DFT results

* orthorhombic ordered ScSe0.75S0.25 [Cmmm], neutral vacancy on the Se sublattice (VSe) (site 1 of 2), 32-atom host supercell, chemical potentials taken from the elemental phases: r2SCAN+SOC (remark: doubtful: it includes the strain energy of another functional's geometry) ΔEf 4.1 eV
* (001)-oriented orthorhombic Hf6Fe5Ni surface [Immm], film thickness 13.2 Å: PBEsol surface energy γ 2.4 J m-2